According to rev-vdW-DF2, Zn(C₂H₅)₂ on Cl/Mo(110) at an Cl precoverage of 8.0 atoms/nm² (surface cell area 1.12 nm²) (remark: this method missed its lab check on clean surfaces; the layer rearranges into a higher form than its reference, and a lower one may exist; an adsorbed state may be short-lived; it may split as it lands) has a change in adsorption energy from the clean surface (positive if weaker) of 1.14 eV.

At the r²SCAN+rVV10//rev-vdW-DF2 level, CHOH adsorbed on Rh(211) precovered with 1.7 hfac per nm² (1.78 nm² cell, hfac: hexafluoroacetylacetonate) (remark: the same calculation in rev-vdW-DF2 missed its lab check on clean surfaces; an adsorbed state may be short-lived; the search may have missed a lower arrangement of the layer; the slab's lower magnetic state isn't used; the clean surface's cell may differ in width) shows a change in adsorption energy from the clean surface (positive if weaker) of 0.09 eV.